{"formula": "VCo5Ir6", "sg": "Immm", "xc": "r2SCAN meta-GGA", "nearest-neighbour Co–Ir distance [Å]": 2.57, "nearest-neighbour V–Ir distance [Å]": 2.60}
{"formula": "HfPd6Cu5", "sg": "Cmmm", "xc": "r2SCAN meta-GGA", "nearest-neighbour Pd–Cu distance [Å]": 2.59, "nearest-neighbour Hf–Pd distance [Å]": 2.68}
{"formula": "InCl4", "sg": "C2/m", "xc": "r2SCAN+rVV10", "distance between nearest chlorine atoms [Å]": 1.99, "nearest-neighbour In–Cl distance [Å]": 2.53}
{"formula": "Rb3Hg2MnCl9", "sg": "P-3m1", "xc": "r2SCAN+U+rVV10", "nearest-neighbour Mn–Cl distance [Å]": 2.50, "nearest-neighbour Hg–Cl distance [Å]": 2.62, "nearest-neighbour Rb–Cl distance [Å]": 3.65}
{"formula": "Cs2NpI5Br", "sg": "I4mm", "xc": "r2SCAN+U", "nearest-neighbour Np–Br distance [Å]": 2.75, "nearest-neighbour Np–I distance [Å]": 3.00, "nearest-neighbour Cs–I distance [Å]": 4.19}
{"formula": "Ag2TcF8", "sg": "C2/m", "xc": "r2SCAN+rVV10", "nearest-neighbour Tc–F distance [Å]": 1.88, "nearest-neighbour Ag–F distance [Å]": 2.17}
{"formula": "ZrTi2NiPd3As4", "sg": "Pm", "xc": "r2SCAN meta-GGA", "nearest-neighbour Ni–As distance [Å]": 2.39, "nearest-neighbour Pd–As distance [Å]": 2.44, "nearest-neighbour Zr–As distance [Å]": 2.60, "nearest-neighbour Ti–As distance [Å]": 2.62}
{"formula": "NiSbO4", "sg": "Imma", "xc": "r2SCAN+U", "nearest-neighbour Ni–O distance [Å]": 1.90, "nearest-neighbour Sb–O distance [Å]": 2.01}
{"formula": "Sc3Pt2", "sg": "P-3m1", "xc": "r2SCAN meta-GGA", "nearest-neighbour Sc–Pt distance [Å]": 2.77}
{"formula": "RePO5", "sg": "C2/c", "xc": "r2SCAN meta-GGA", "nearest-neighbour P–O distance [Å]": 1.50, "nearest-neighbour Re–O distance [Å]": 1.83}
{"formula": "SrCaRhCu", "sg": "Amm2", "xc": "r2SCAN meta-GGA", "nearest-neighbour Rh–Cu distance [Å]": 2.45, "nearest-neighbour Ca–Cu distance [Å]": 2.96, "nearest-neighbour Sr–Rh distance [Å]": 3.11}
{"formula": "Ag2Cu2O3", "sg": "I4_1/amd", "xc": "r2SCAN meta-GGA", "nearest-neighbour Cu–O distance [Å]": 1.90, "nearest-neighbour Ag–O distance [Å]": 2.08}
{"formula": "antifluorite K2Se", "sg": "Fm-3m", "xc": "r2SCAN+rVV10", "nearest-neighbour K–Se distance [Å]": 3.30}
{"formula": "Cs4(O2)3", "sg": "P1", "xc": "r2SCAN meta-GGA", "distance between nearest oxygen atoms [Å]": 1.38, "nearest-neighbour Cs–O distance [Å]": 2.92}
{"formula": "BaAg2AsSe4", "sg": "I222", "xc": "r2SCAN+rVV10", "nearest-neighbour As–Se distance [Å]": 2.47, "nearest-neighbour Ag–Se distance [Å]": 2.57, "nearest-neighbour Ba–Se distance [Å]": 3.38}
{"formula": "KNa4SbO5", "sg": "C2/m", "xc": "r2SCAN meta-GGA", "nearest-neighbour Sb–O distance [Å]": 1.99, "nearest-neighbour Na–O distance [Å]": 2.24, "nearest-neighbour K–O distance [Å]": 2.59}